Simulation summary

Calculations on the Al + K system (two neutral atoms in free space) (lowest electronic state found, head-on collision, by centre-of-mass energy) with scalar-relativistic CCSD(T) (remark: not checked against measurements) yield a distance of closest approach (at 1 eV) of 2.308 Å, a distance of closest approach (at 3 eV) of 1.983 Å, a distance of closest approach (at 10 eV) of 1.577 Å, a distance of closest approach (at 30 eV) of 1.258 Å, a distance of closest approach (at 100 eV) of 0.938 Å and a distance of closest approach (at 300 eV) of 0.643 Å. With scalar-relativistic Hartree-Fock, we obtain for the O + Pt system (two neutral atoms in free space) (lowest electronic state found, head-on collision, by centre-of-mass energy) (remark: not checked against measurements; lacks spin-orbit coupling, which matters here) a distance of closest approach (at 3 eV) of 1.431 Å, a distance of closest approach (at 10 eV) of 1.284 Å, a distance of closest approach (at 30 eV) of 1.111 Å and a distance of closest approach (at 100 eV) of 0.888 Å. Calculations on an isolated pair of neutral O and Tl atoms (lowest electronic state found, head-on collision, by centre-of-mass energy) with scalar-relativistic r²SCAN (remark: not checked against measurements; lacks spin-orbit coupling, which matters here) yield a distance of closest approach (at 1 eV) of 1.534 Å, a distance of closest approach (at 3 eV) of 1.476 Å, a distance of closest approach (at 10 eV) of 1.348 Å, a distance of closest approach (at 30 eV) of 1.174 Å, a distance of closest approach (at 100 eV) of 0.937 Å and a distance of closest approach (at 300 eV) of 0.716 Å. With scalar-relativistic r²SCAN, we obtain for the He + Se system (two neutral atoms in free space) (lowest electronic state found, head-on collision, by centre-of-mass energy) (remark: not checked against measurements) a distance of closest approach (at 1 eV) of 1.911 Å, a distance of closest approach (at 3 eV) of 1.350 Å, a distance of closest approach (at 10 eV) of 1.037 Å, a distance of closest approach (at 30 eV) of 0.818 Å, a distance of closest approach (at 100 eV) of 0.592 Å and a distance of closest approach (at 300 eV) of 0.3943 Å. Calculations on the O + Pd system (two neutral atoms in free space) (lowest electronic state found, head-on collision, by centre-of-mass energy) with scalar-relativistic LDA (remark: not checked against measurements) yield a distance of closest approach (at 1 eV) of 1.360 Å, a distance of closest approach (at 3 eV) of 1.314 Å, a distance of closest approach (at 10 eV) of 1.207 Å, a distance of closest approach (at 30 eV) of 1.051 Å, a distance of closest approach (at 100 eV) of 0.837 Å and a distance of closest approach (at 300 eV) of 0.645 Å. With scalar-relativistic CCSD(T), we obtain for the He + Rh system (two neutral atoms in free space) (lowest electronic state found, head-on collision, by centre-of-mass energy) (remark: not checked against measurements) a distance of closest approach (at 3000 eV) of 0.1519 Å. With scalar-relativistic CCSD(T), we obtain for the Ne + Re system (two neutral atoms in free space) (lowest electronic state found, head-on collision, by centre-of-mass energy) (remark: not checked against measurements; lacks spin-orbit coupling, which matters here) a distance of closest approach (at 1 eV) of 2.206 Å, a distance of closest approach (at 3 eV) of 1.842 Å, a distance of closest approach (at 10 eV) of 1.505 Å, a distance of closest approach (at 30 eV) of 1.233 Å and a distance of closest approach (at 100 eV) of 0.950 Å. With scalar-relativistic PBE0, we obtain for the Ag + Pt system (two neutral atoms in free space) (lowest electronic state found, head-on collision, by centre-of-mass energy) (remark: not checked against measurements) a distance of closest approach (at 300 eV) of 0.984 Å, a distance of closest approach (at 1000 eV) of 0.744 Å and a distance of closest approach (at 3000 eV) of 0.548 Å. Calculations on the Al + Zr system (two neutral atoms in free space) (lowest electronic state found, head-on collision, by centre-of-mass energy) with scalar-relativistic Hartree-Fock (remark: not checked against measurements) yield a distance of closest approach (at 1000 eV) of 0.509 Å and a distance of closest approach (at 3000 eV) of 0.3347 Å. Calculations on the Li + Pt system (two neutral atoms in free space) (lowest electronic state found, head-on collision, by centre-of-mass energy) with scalar-relativistic r²SCAN (remark: not checked against measurements) yield a distance of closest approach (at 300 eV) of 0.539 Å, a distance of closest approach (at 1000 eV) of 0.3553 Å and a distance of closest approach (at 3000 eV) of 0.2226 Å. With scalar-relativistic LDA, we obtain for the Al + In system (two neutral atoms in free space) (lowest electronic state found, head-on collision, by centre-of-mass energy) (remark: not checked against measurements) a distance of closest approach (at 1000 eV) of 0.530 Å and a distance of closest approach (at 3000 eV) of 0.3594 Å. With scalar-relativistic LDA, we obtain for the Mg + Zr system (two neutral atoms in free space) (lowest electronic state found, head-on collision, by centre-of-mass energy) (remark: not checked against measurements) a distance of closest approach (at 1 eV) of 2.106 Å, a distance of closest approach (at 3 eV) of 1.905 Å, a distance of closest approach (at 10 eV) of 1.581 Å, a distance of closest approach (at 30 eV) of 1.296 Å, a distance of closest approach (at 100 eV) of 0.986 Å and a distance of closest approach (at 300 eV) of 0.715 Å. With scalar-relativistic PBE0, we obtain for an isolated pair of neutral Ti and Pd atoms (lowest electronic state found, head-on collision, by centre-of-mass energy) (remark: not checked against measurements) a distance of closest approach (at 1000 eV) of 0.595 Å and a distance of closest approach (at 3000 eV) of 0.4096 Å. With scalar-relativistic LDA, we obtain for the Co + Sn system (two neutral atoms in free space) (lowest electronic state found, head-on collision, by centre-of-mass energy) (remark: not checked against measurements) a distance of closest approach (at 1000 eV) of 0.615 Å and a distance of closest approach (at 3000 eV) of 0.4428 Å. With scalar-relativistic MP2, we obtain for the Co + Ir system (two neutral atoms in free space) (lowest electronic state found, head-on collision, by centre-of-mass energy) (remark: not checked against measurements; lacks spin-orbit coupling, which matters here; less sure, as one determinant describes the pair poorly; far from CCSD(T), as second order isn't enough) a distance of closest approach (at 1 eV) of 1.642 Å, a distance of closest approach (at 3 eV) of 1.583 Å and a distance of closest approach (at 10 eV) of 1.447 Å. With scalar-relativistic PBE0, we obtain for the Ne + Pt system (two neutral atoms in free space) (lowest electronic state found, head-on collision, by centre-of-mass energy) (remark: not checked against measurements; lacks spin-orbit coupling, which matters here) a distance of closest approach (at 1 eV) of 2.037 Å, a distance of closest approach (at 3 eV) of 1.709 Å, a distance of closest approach (at 10 eV) of 1.441 Å, a distance of closest approach (at 30 eV) of 1.218 Å and a distance of closest approach (at 100 eV) of 0.969 Å. With scalar-relativistic ωB97M-V, we obtain for the N + Zr system (two neutral atoms in free space) (lowest electronic state found, head-on collision, by centre-of-mass energy) (remark: not checked against measurements) a distance of closest approach (at 1 eV) of 1.289 Å, a distance of closest approach (at 3 eV) of 1.252 Å, a distance of closest approach (at 10 eV) of 1.160 Å, a distance of closest approach (at 30 eV) of 1.021 Å, a distance of closest approach (at 100 eV) of 0.826 Å and a distance of closest approach (at 300 eV) of 0.626 Å. With scalar-relativistic PBE0, we obtain for the Sn + Te system (two neutral atoms in free space) (lowest electronic state found, head-on collision, by centre-of-mass energy) (remark: not checked against measurements) a distance of closest approach (at 1 eV) of 1.976 Å, a distance of closest approach (at 3 eV) of 1.908 Å, a distance of closest approach (at 10 eV) of 1.754 Å, a distance of closest approach (at 30 eV) of 1.534 Å, a distance of closest approach (at 100 eV) of 1.249 Å and a distance of closest approach (at 300 eV) of 1.000 Å. With scalar-relativistic PBE0, we obtain for the Cr + Ni system (two neutral atoms in free space) (lowest electronic state found, head-on collision, by centre-of-mass energy) (remark: not checked against measurements) a distance of closest approach (at 1 eV) of 1.735 Å, a distance of closest approach (at 3 eV) of 1.576 Å, a distance of closest approach (at 10 eV) of 1.360 Å, a distance of closest approach (at 30 eV) of 1.148 Å, a distance of closest approach (at 100 eV) of 0.915 Å and a distance of closest approach (at 300 eV) of 0.707 Å. With scalar-relativistic PBE0, we obtain for the Ne + Co system (two neutral atoms in free space) (lowest electronic state found, head-on collision, by centre-of-mass energy) (remark: not checked against measurements) a distance of closest approach (at 1 eV) of 1.894 Å, a distance of closest approach (at 3 eV) of 1.580 Å, a distance of closest approach (at 10 eV) of 1.303 Å, a distance of closest approach (at 30 eV) of 1.073 Å, a distance of closest approach (at 100 eV) of 0.818 Å and a distance of closest approach (at 300 eV) of 0.594 Å. Calculations on the Ti + In system (two neutral atoms in free space) (lowest electronic state found, head-on collision, by centre-of-mass energy) with scalar-relativistic ωB97M-V (remark: not checked against measurements) yield a distance of closest approach (at 1 eV) of 2.169 Å, a distance of closest approach (at 3 eV) of 1.984 Å, a distance of closest approach (at 10 eV) of 1.705 Å, a distance of closest approach (at 30 eV) of 1.414 Å, a distance of closest approach (at 100 eV) of 1.103 Å and a distance of closest approach (at 300 eV) of 0.837 Å. Calculations on the K + Lu system (two neutral atoms in free space) (lowest electronic state found, head-on collision, by centre-of-mass energy) with scalar-relativistic CCSD(T) (remark: not checked against measurements) yield a distance of closest approach (at 1000 eV) of 0.595 Å. With scalar-relativistic CCSD(T), we obtain for an isolated pair of neutral S and Te atoms (lowest electronic state found, head-on collision, by centre-of-mass energy) (remark: not checked against measurements) a distance of closest approach (at 1 eV) of 1.786 Å, a distance of closest approach (at 3 eV) of 1.722 Å, a distance of closest approach (at 10 eV) of 1.583 Å, a distance of closest approach (at 30 eV) of 1.382 Å, a distance of closest approach (at 100 eV) of 1.094 Å and a distance of closest approach (at 300 eV) of 0.825 Å. With scalar-relativistic r²SCAN, we obtain for the F + Mn system (two neutral atoms in free space) (lowest electronic state found, head-on collision, by centre-of-mass energy) (remark: not checked against measurements) a distance of closest approach (at 1 eV) of 1.323 Å, a distance of closest approach (at 3 eV) of 1.275 Å, a distance of closest approach (at 10 eV) of 1.165 Å, a distance of closest approach (at 30 eV) of 0.996 Å, a distance of closest approach (at 100 eV) of 0.754 Å and a distance of closest approach (at 300 eV) of 0.564 Å.